Calculations on tetragonal ZnTaTi2 (P4/mmm) with PET-OMat-S (machine-learned potential) yield an E_f of -0.1 eV/atom.
With HISS, we obtain for NiAs-type ScTe (P6_3/mmc) (-1% biaxial strain in the (11-20) plane) a volume per atom of 25 Å³ per atom.
With DFT-r2SCAN, we obtain for orthorhombic Zn3AuIr2 (Cmmm) a volume per atom of 14 Å³ per atom.
Calculations on Zr5Co (P4/mmm) (on the lattice of Ti5Co) with r2SCAN+rVV10 yield a density of states within about 0.2 eV of the Fermi energy of 0.819 states/eV per atom.
Calculations on orthorhombic Lu2SSe2 (Immm) with DFT-r2SCAN yield a hole eff. mass (directional harmonic avg.) of 0.381 m_0, a GH of 35.30 GPa, an isotropic Young's modulus in the Voigt–Reuss–Hill (VRH) scheme of 86.84 GPa, a Poisson's ratio (Voigt–Reuss–Hill average) of 0.230 and a longitudinal sound velocity vl (polycrystalline) of 3.822 km s⁻¹.
With DFT-PBEsol, we obtain for L12-ordered CoNi3 a volume per atom of 10 Å³ per atom.
Calculations on rhombohedral Al2In5P4As3 (R3m) (+2.4% biaxial strain in the (0001) plane) with GFN1-xTB (tight binding) yield a strain energy per atom of 9.455 meV/atom and a mean biaxial stress (tension positive) of 2.465 GPa.
Calculations on orthorhombic InSc2YN4 (Pmm2) with DFT-r2SCAN yield a volume per atom of 13 Å³ per atom.
Calculations on tetragonal RhRuHf2 (P4/mmm) with PET-OMat-S (machine-learned potential) yield a GH of 54.51 GPa, an isotropic Young's modulus in the Voigt–Reuss–Hill (VRH) scheme of 148.8 GPa, a C11 of 234.1 GPa, a C12 of 167.8 GPa, a C13 of 146.7 GPa and a C33 of 259.1 GPa.
Calculations on CsPbO6I (P312) with SevenNet-0 (machine-learned potential) yield a lowest ω_opt(Γ) (< 0 if imaginary) of 47.34 1/cm.
With DFT-PBEsol, we obtain for trigonal MoVZr (P3m1) a bulk modulus of 165 GPa.
Calculations on monoclinic SnW2Se3S2Te (Cm) with DFT (LDA) (remark: doubtful: it includes the strain energy of another functional's geometry) yield a mixing energy relative to W2SnS5Te and W2SnSe5Te in the Cm structure of -2.181 meV/atom.
With WC, we obtain for cubic Cd2AgSc (Fm-3m) (+0.8% biaxial strain in the (111) plane) a density of states within about 0.2 eV of the Fermi energy of 0.461 states/eV per atom and an average band velocity magnitude at EF of 5.631 10⁵ m/s.
With mBEEF, we obtain for monoclinic Nb4Ti2N3 (Cm) an E_f of -1.1 eV/atom.
With TASK, we obtain for monoclinic PbThLi2Se4 (P2/m) a hole eff. mass (directional harmonic avg.) of 0.715 m_0.
With PBEsol+D3(BJ), we obtain for cubic Na2KAs (Fm-3m) a lowest ω_opt(Γ) (< 0 if imaginary) of 118.8 1/cm.
Calculations on trigonal B3P2Sb (P3m1) (+0.75% biaxial strain in the (0001) plane) with DFT-r2SCAN yield a strain energy per atom of 1.646 meV/atom and a mean biaxial stress (tension positive) of 2.637 GPa.
Calculations on tetragonal MgCsRbBrCl3 (I4mm) (+3% biaxial strain in the (001) plane, other dimensions held) with PET-OMAD-S (machine-learned potential) yield a lowest ω_opt(Γ) (< 0 if imaginary) of 43.21 1/cm.
With LAK, we obtain for tetragonal Cd2Mg2Ca (I4/mmm) (remark: doubtful: it includes the strain energy of another functional's geometry) an E_f of -0.1 eV/atom.
Calculations on trigonal NbBrCl (P3m1) (on the lattice of VBrCl) with r2SCAN+D3(BJ) (remark: doubtful: a missing or small moment may come from starting with too little spin, or none) yield a ⟨dNN⟩ of 2.631 angstrom and an average nearest-neighbor distance at the 6-coordinate Nb site of 2.646 angstrom.
Calculations on tetragonal AuIrPdTi (I-4m2) (on the lattice of TiPdNiAu) with DFT-HSE06 yield a density of states within about 0.2 eV of the Fermi energy of 0.333 states/eV per atom and an average band velocity magnitude at EF of 6.011 10⁵ m/s.
With optPBE-vdW, we obtain for cubic PdNb3 (Pm-3n) a density of states within about 0.2 eV of the Fermi energy of 1.219 states/eV per atom, a GH of 67.41 GPa, an isotropic Young's modulus in the Voigt–Reuss–Hill (VRH) scheme of 180.2 GPa, a C11 of 335.1 GPa, a C12 of 107.8 GPa and a C44 of 46.84 GPa.
Calculations on trigonal ordered Mg0.25Cd0.25Hg0.5S (P3m1) with PET-OMAD-S+D3(BJ) (machine-learned potential) yield a bulk modulus of 62 GPa.
With DFT-r2SCAN, we obtain for orthorhombic TaVP2 (Pmc2_1) a density of states within about 0.2 eV of the Fermi energy of 0.447 states/eV per atom.
Calculations on trigonal Al4GaInP6 (P3m1) (-2% biaxial strain in the (0001) plane) with DFT-PBEsol yield a total (electronic + ionic) dielectric constant of 11.
Calculations on orthorhombic B4PAsSb2 (Amm2) with PET-OMAD-S (machine-learned potential) yield a ΘD (elastic) of 531.1 K.
Calculations on trigonal Zr2C (P-3m1) with DFT-r2SCAN yield an E_f of -0.7 eV/atom.
Calculations on rhombohedral Zn3BeS4 (R3m) (+2.4% uniaxial strain along [1-100]) with DFT-PBEsol yield a theoretical Eg of 2.4 eV.
Calculations on rhombohedral Al4ScCuO8 (R3m) with r2SCAN+D3(BJ) yield a total (electronic + ionic) dielectric constant of 10.
With DFT-HSE06, we obtain for L21 GaMnFe2 (Fm-3m) (remark: not the ground state) a magnetic moment of 2.6 μB/atom.
With r2SCAN+D3(BJ)-ATM, we obtain for monoclinic MgCaSrTeO6 (Cm) a volume per atom of 12 Å³ per atom.
With DFT-r2SCAN, we obtain for cubic Al2Cd (Fm-3m) an E_f of 0.3 eV/atom.